First-principles data

Within r2SCAN+rVV10//rev-vdW-DF2, the reaction Ru(CO)5* → Ru(CO)4* + CO* on Ru/Si-terminated CsCl-type RuSi(110) (remark: the same calculation in rev-vdW-DF2 missed its lab check; it probably has a faster way to split; further bonds break past the saddle) is found to have an activation barrier from the adsorbed reactant of 0.21 eV and an energy of the transition state relative to the gas-phase reactant of -2.00 eV.
Within ωB97M-V//r2SCAN+rVV10, the reaction O-H* + AlMe2(OiPr) → O-AlMe(OiPr)* + CH4 (first ligand exchange) on amorphous HfO2 with 6.7 OH per nm² (1.19 nm² cell) (remark: not checked against measurements; one patch of a glass that a learned potential made) is found to have an adsorption energy before reaction (negative if bound) of -2.59 eV, a reaction energy (from the separated reactants to the separated products) of -3.21 eV, a reaction energy (from the separated reactants to the separated products, at the best site found) of -3.90 eV, a reaction energy (from the separated reactants to the adsorbed products, before desorption) of -3.55 eV and a desorption energy of the gaseous product of 0.34 eV.
Within HSE06-D3(BJ)//r2SCAN+rVV10, the reaction O-[C6H15Si]* + MoCl5 → O-MoCl4* + [C6H15Si]Cl at a full inhibitor layer of butyl(dimethylamino)dimethylsilane (bound by SiMe2(nBu)(NMe2) + H* → SiC6H15* + C2H7N; 2.7 per nm²), less one molecule per cell, on OH-terminated amorphous Al<sub>2</sub>O<sub>3</sub> (7.2 OH nm⁻²) (simulation cell cross-section 1.11 nm²) (remark: not checked against measurements; one patch of a glass that a learned potential made; the reference layer relaxed to a lower form; the slab has a lower form) is found to have a reaction energy (from the separated reactants to the adsorbed products) of -1.59 eV and a reaction energy (from the separated reactants to the separated products) of -1.36 eV.
Within transition-state theory on optB88-vdW//r2SCAN+rVV10, methoxo(methyl)bis(methylcyclopentadienyl)hafnium adsorbed on a full inhibitor layer of 3-hexyne (bound by hexyne → C6H9* + ½ H2; 2.7 per nm²), less one molecule per cell, on bare Cu(111) (1.48 nm² cell, gas at 10 Pa) (remark: not checked against measurements; with estimated vibrations) is found to have a log10 of the equilibrium fractional coverage by the intact molecule, ignoring reactions (250 °C) of -4.5.
V<sub>C</sub> in 4H-SiC (P6<sub>3</sub>mc, #186) (4H polytype, charge -2, on the C site with 4 Si at 1.89 Å, atom: Si with 3 C at 1.90 to 1.97 Å and 1 Si at 2.46 Å, 1.9 Å from the defect) was studied in r²SCAN (remark: the vacancy's electrons may be shared out unevenly), where its Bader charge of Si (ground state) equals 1.64 e and its change in the Bader charge of Si (from the perfect crystal) equals -1.09 e.
Within rev-vdW-DF2, the band of the O-H stretch of hydrogen-bonded OH bonded to Si (the 3rd highest in wavenumber of 3 such; one mode per cell) at the reacting site before the step O-H* + SiMe3Cl → O-SiMe3* + HCl on amorphous SiO<sub>2</sub> surface with 4.1 OH groups per nm² (supercell cross-section 1.5 nm²) (remark: not checked against measurements; one small patch, and a learned potential made the glass) is found to have an infrared intensity (per cell, field normal to the surface) of 31 km/mol.
Within r²SCAN, a Ga atom (bonded to 5 O; 3.53 Å from the defect) at an O vacancy holding two H (charge 0; as two H on metals; the missing O was bonded to 3 Zn; nearest metals Zn at 1.6 Å, Zn at 2.1 Å, Zn at 2.3 Å, Zn at 3.1 Å and In at 3.7 Å) in a-InGaZnO<sub>4</sub> obtained at a quenching rate of 270 K ps⁻¹ (remark: not checked against measurements; a learned potential made the glass; with the core hole its sign may differ) is found to have an initial-state Ga 1s binding-energy shift (relative to its element's mean in the defect-free film) of -0.44 eV and an initial-state Ga 1s binding-energy shift (relative to the same atom without the defect) of -0.02 eV.
A Cl atom (bonded to Ta, and to 2 Mo of the surface; one of 2 alike) of intact adsorbed TaCl5 on Mo(110), with half a layer of O in threefold hollows (2×1) (coverage 0.89 per nm²) was studied in r2SCAN ΔSCF on r2SCAN+rVV10 geometries (remark: its lab check passed, but had no case like this; at best metastable, as a reacted form is lower), where its core-level Cl 2p3/2 binding energy (from the Fermi level, calibrated to one measured line) equals 198.90 eV.
Within harmonic transition-state theory on optB88-vdW//rev-vdW-DF2, SiF<sub>2</sub>I(ads) → SiF<sub>2</sub>(ads) + I(ads) on Si-terminated NiSi<sub>2</sub>(111) (remark: the same calculation in rev-vdW-DF2 missed its lab check on barriers) is found to have a log10 of the forward rate constant in s⁻¹ (200 °C) of 5.3, a log10 of the forward rate constant in s⁻¹ (300 °C) of 6.6, a log10 of the forward rate constant in s⁻¹ (400 °C) of 7.4 and a log10 of the backward rate constant in s⁻¹ (300 °C, per site at unit coverages) of 6.7.
Within r2SCAN+rVV10, monoclinic (P21/c) ZrO<sub>2</sub> with Ga on 3.12% and Sc on 3.12% of cation sites and compensating vacancies on 1.56% of O sites (stress-free, Zr<sub>30</sub>GaScO<sub>63</sub> SQS supercell, one configuration) is found to have a mean Bader charge of Ga of 1.99 e, a mean Bader charge of Zr of 2.68 e, a mean Bader charge of Sc of 2.13 e and a mean Bader charge of O of -1.34 e.
a free-standing (10-10) film of 6 cation layers cut from wurtzite (P63mc) ZnO (2×1 cell, with 3 H2O taken up on each face per 34 Å² cell) was studied in one-shot HSE06 on r2SCAN+rVV10 orbitals and geometries (remark: not checked against measurements; some molecules are loosely bound and turn easily; sensitive to the arrangement of H; the k-mesh can miss a band edge), where its ionisation energy (mean of both faces) equals 7.25 eV, its electron affinity (mean of both faces) equals 4.33 eV and its computed band gap (counting any surface states) equals 2.91 eV.
a free-standing (001) film of 2 cation layers cut from polar orthorhombic (Pca21) Hf0.5Zr0.5O2 (polar axis c, Hf and Zr in alternate planes, with 1 × (F⁻ added on the positive face and O replaced by F on the negative face) per 26 Å² cell) was studied in one-shot HSE06 on r2SCAN+rVV10 orbitals and geometries (remark: not checked against measurements; it may have no barrier to the lower form; only metastable; the k-mesh can miss a band edge), where its ionisation energy (polarization's positive face) equals 8.41 eV, its ionisation energy (polarization's negative face) equals 8.38 eV, its electron affinity (polarization's positive face) equals 2.97 eV, its electron affinity (polarization's negative face) equals 2.93 eV and its computed band gap (counting any surface states) equals 5.45 eV.